{"compound": "amorphous In-Ga-Zn oxide (In:Ga:Zn = 2:1:1)", "system": "O atom (bonded to 2 In, 1 Ga and 1 Zn at 1.96 to 2.19 Å), defect-free, quenched sample 2", "method": "LAK on r2SCAN geometries", "remark": "such values missed their lab check; a learned potential made the glass", "electric quadrupole coupling constant C_Q of the O-17 nucleus [MHz]": -1.93}